{"formula": "monoclinic Y3CO", "sg": "#12", "xc": "r2SCAN", "cohesive energy [eV/atom]": 6.06, "states at Fermi level [per eV per atom]": 0.359}
{"formula": "triclinic Ta3Li5O10", "sg": "#2", "xc": "r2SCAN", "cohesive energy [eV/atom]": 6.13}
{"formula": "MgAl2Si3O10", "sg": "P-1", "xc": "r2SCAN", "cohesive energy [eV/atom]": 6.25}